Compound	Symmetry	Case	Method	Result	experiment
Hf₂AgCuK₂O₆	Amm2	-	DFT-PBEsol	threshold energy for strong absorption (10 per micrometer) 3.135 eV; power reflection coefficient at 589 nm 15.08 %; real part of the complex refractive index at 589 nm 2.269; imaginary refractive index (589 nm) 0.000; real part of the complex refractive index at 193 nm 1.947; imaginary refractive index (193 nm) 0.694	-
BiBaSe₂F	P4/nmm	-	DFT-r2SCAN	threshold energy for strong absorption (10 per micrometer) 1.155 eV; power reflection coefficient at 589 nm 49.43 %; real part of the complex refractive index at 589 nm 3.346; imaginary refractive index (589 nm) 2.753; real part of the complex refractive index at 193 nm 1.648; imaginary refractive index (193 nm) 1.278	-
Al₄Si₃GeO₁₄	R-3m	on the lattice of Sc4Si3GeO14	GW (G0W0@PBE)	threshold energy for strong absorption (10 per micrometer) 5.665 eV; power reflection coefficient at 589 nm 8.760 %; real part of the complex refractive index at 589 nm 1.841; imaginary refractive index (589 nm) 0.000; real part of the complex refractive index at 193 nm 2.146; imaginary refractive index (193 nm) 0.309	-
wurtzite GaAs	P6₃mc	+1.8% shear strain between [0001] and [1-100]	r2SCAN+D4	threshold energy for strong absorption (10 per micrometer) 2.439 eV; power reflection coefficient at 589 nm 34.35 %; real part of the complex refractive index at 589 nm 3.818; imaginary refractive index (589 nm) 0.219; real part of the complex refractive index at 193 nm 1.400; imaginary refractive index (193 nm) 2.858	unstrained GaAs (F-43m): refractive index = 3.5 (approximate)
In4AlP4Sb	Imm2	-	DFT-r2SCAN	threshold energy for strong absorption (10 per micrometer) 2.296 eV; power reflection coefficient at 589 nm 32.63 %; real part of the complex refractive index at 589 nm 3.629; real part of the complex refractive index at 193 nm 1.257; imaginary refractive index (193 nm) 2.486	-
thortveitite-type Mg2As2O7	C2/m	+1% uniaxial strain along [010]	DFT-PBEsol	threshold energy for strong absorption (10 per micrometer) 4.478 eV; power reflection coefficient at 589 nm 9.782 %; real part of the complex refractive index at 589 nm 1.910; imaginary refractive index (589 nm) 0.000; real part of the complex refractive index at 193 nm 1.945; imaginary refractive index (193 nm) 0.426	-
Mg₂SeS	Pmc2₁	-	HLE17	threshold energy for strong absorption (10 per micrometer) 5.261 eV; power reflection coefficient at 589 nm 11.12 %; real part of the complex refractive index at 589 nm 2.000; imaginary refractive index (589 nm) 0.000; real part of the complex refractive index at 193 nm 2.791; imaginary refractive index (193 nm) 1.248	-
AgY₅Se₈	I-4	+1.12% shear strain between [001] and [100]	DFT-r2SCAN	threshold energy for strong absorption (10 per micrometer) 2.569 eV; power reflection coefficient at 589 nm 31.23 %; real part of the complex refractive index at 589 nm 3.533; imaginary refractive index (589 nm) 0.058; real part of the complex refractive index at 193 nm 1.875; imaginary refractive index (193 nm) 1.929	-
wurtzite-stannite ZnCu₂SiS₄	-	+0.75% uniaxial strain along [001]	DFT-PBEsol	threshold energy for strong absorption (10 per micrometer) 2.815 eV; power reflection coefficient at 589 nm 27.43 %; real part of the complex refractive index at 589 nm 3.195; imaginary refractive index (589 nm) 0.113; real part of the complex refractive index at 193 nm 2.441; imaginary refractive index (193 nm) 1.894	-
Xe	Im-3m	-	r2SCAN+D4	threshold energy for strong absorption (10 per micrometer) 7.588 eV; power reflection coefficient at 589 nm 3.634 %; real part of the complex refractive index at 589 nm 1.471; imaginary refractive index (589 nm) 0.000; real part of the complex refractive index at 193 nm 1.686; imaginary refractive index (193 nm) 0.000	Xe (solid, Fm-3m): refractive index = 1.49 (40 K)
Ga3AlN2P2	Pm	-	r2SCAN+D3(BJ)	threshold energy for strong absorption (10 per micrometer) 2.835 eV; power reflection coefficient at 589 nm 26.43 %; real part of the complex refractive index at 589 nm 3.110; imaginary refractive index (589 nm) 0.131; real part of the complex refractive index at 193 nm 2.272; imaginary refractive index (193 nm) 2.522	-
MoSi₂	P6₄22	on the lattice of TaSi2	DFT-HSE06	threshold energy for strong absorption (10 per micrometer) 1.331 eV; power reflection coefficient at 589 nm 54.11 %; real part of the complex refractive index at 589 nm 5.679; imaginary refractive index (589 nm) 2.212; real part of the complex refractive index at 193 nm 2.347; imaginary refractive index (193 nm) 3.827	unstrained MoSi2 (C11b, I4/mmm): refractive index = 4.755 (single crystal, at 590.4 nm, along c, ellipsometry)
HAlS₂	Pmn2₁	-	r2SCAN+D3(BJ)	threshold energy for strong absorption (10 per micrometer) 4.860 eV; real part of the complex refractive index at 193 nm 2.728; imaginary refractive index (193 nm) 1.284	-
HgMgGe₂P₄	I-4	-2.4% uniaxial strain along [001]	DFT-HSE06	threshold energy for strong absorption (10 per micrometer) 2.673 eV; power reflection coefficient at 589 nm 30.94 %; real part of the complex refractive index at 589 nm 3.502; imaginary refractive index (589 nm) 0.123; real part of the complex refractive index at 193 nm 2.028; imaginary refractive index (193 nm) 2.498	-
calcite-type GaBO₃	-	-	RS-DDH	threshold energy for strong absorption (10 per micrometer) 8.829 eV; power reflection coefficient at 589 nm 7.157 %; real part of the complex refractive index at 589 nm 1.730; imaginary refractive index (589 nm) 0.000; real part of the complex refractive index at 193 nm 1.892; imaginary refractive index (193 nm) 0.000	-
HfBi₂CaO₆	P-6m2	-	DFT-r2SCAN	threshold energy for strong absorption (10 per micrometer) 3.155 eV; power reflection coefficient at 589 nm 18.58 %; real part of the complex refractive index at 589 nm 2.513; imaginary refractive index (589 nm) 0.062; real part of the complex refractive index at 193 nm 2.097; imaginary refractive index (193 nm) 1.309	-
AlIn₂P₂As	P3m1	-	BEEF-vdW	threshold energy for strong absorption (10 per micrometer) 1.979 eV; power reflection coefficient at 589 nm 37.34 %; real part of the complex refractive index at 589 nm 4.017; imaginary refractive index (589 nm) 0.687; real part of the complex refractive index at 193 nm 1.085; imaginary refractive index (193 nm) 2.436	-
In₄ZnMgO₈	Amm2	-	DFT-PBEsol	threshold energy for strong absorption (10 per micrometer) 2.839 eV; power reflection coefficient at 589 nm 17.59 %; real part of the complex refractive index at 589 nm 2.422; imaginary refractive index (589 nm) 0.214; real part of the complex refractive index at 193 nm 2.356; imaginary refractive index (193 nm) 1.070	-
HgAg₂SiS₄	Pmn2₁	-4.5% biaxial strain in the (001) plane, other dimensions held	PBE0	threshold energy for strong absorption (10 per micrometer) 3.768 eV; power reflection coefficient at 589 nm 18.59 %; real part of the complex refractive index at 589 nm 2.516; imaginary refractive index (589 nm) 0.000; real part of the complex refractive index at 193 nm 2.800; imaginary refractive index (193 nm) 1.352	-
Al₂SeSCl₂	Pm	+1.2% uniaxial strain along [010]	HSE06+D3	threshold energy for strong absorption (10 per micrometer) 5.367 eV; power reflection coefficient at 589 nm 10.60 %; real part of the complex refractive index at 589 nm 1.966; imaginary refractive index (589 nm) 0.000; real part of the complex refractive index at 193 nm 2.820; imaginary refractive index (193 nm) 0.605	-
Ca2TiGeO6	I4/m	-	r2SCANh	threshold energy for strong absorption (10 per micrometer) 4.866 eV; power reflection coefficient at 589 nm 13.03 %; real part of the complex refractive index at 589 nm 2.130; imaginary refractive index (589 nm) 0.000; real part of the complex refractive index at 193 nm 1.899; imaginary refractive index (193 nm) 0.570	-
Na4Y2ScInS8	C2/m	-	Hartree-Fock	threshold energy for strong absorption (10 per micrometer) 9.710 eV; power reflection coefficient at 589 nm 8.222 %; real part of the complex refractive index at 589 nm 1.804; imaginary refractive index (589 nm) 0.000; real part of the complex refractive index at 193 nm 1.966; imaginary refractive index (193 nm) 0.000	-
Sn₂BaO₃	C2/c	at 2 GPa	DFT-PBEsol	threshold energy for strong absorption (10 per micrometer) 1.939 eV; power reflection coefficient at 589 nm 27.43 %; real part of the complex refractive index at 589 nm 3.032; imaginary refractive index (589 nm) 0.675; real part of the complex refractive index at 193 nm 1.725; imaginary refractive index (193 nm) 1.177	-
Ba2MgSeO6	Fm-3m	+2.4% biaxial strain in the (001) plane	DFT-r2SCAN	threshold energy for strong absorption (10 per micrometer) 6.078 eV; power reflection coefficient at 589 nm 13.47 %; real part of the complex refractive index at 589 nm 2.148; imaginary refractive index (589 nm) 0.138; real part of the complex refractive index at 193 nm 2.447; imaginary refractive index (193 nm) 0.389	-